amorphous HfO2 with 6.7 OH per nm², reaction O-H* + Hf(NMe2)4 → O-Hf(NMe2)3* + HNMe2 (Hf(NMe2)4 = tetrakis(dimethylamido)hafnium) at a full inhibitor layer of 1-octanethiol (bound by OctSH + OH* → C8H17S* + H2O; 4.2 per nm²), less one molecule per cell,, 1.19 nm² cell by optB88-vdW//r2SCAN+rVV10 (remark: not checked against measurements; an unconfirmed saddle; one patch of a glass that a learned potential made) → transition-state energy (relative to the separated reactants) 0.59 eV, activation barrier (from the adsorbed state) 1.66 eV, shift of the transition-state energy by the inhibitor (inhibited less uninhibited surface, each at its best site) 2.61 eV